[DFT-PBE] SrCuSn2 (space group Cmcm, #63): formation energy from the elements = -0.42 eV per atom
[r²SCAN+U] OsMoCl8 (space group P2, #3): average volume per atom = 26.1 Å3/atom
[DFT (r2SCAN)] ordered W0.5Mo0.5F3 (space group P2/c, #13): average volume per atom = 14.2 Å3/atom
[hybrid DFT (HSE06)] SrZnPF (space group P4/nmm, #129): calculated energy band gap = 1.71 eV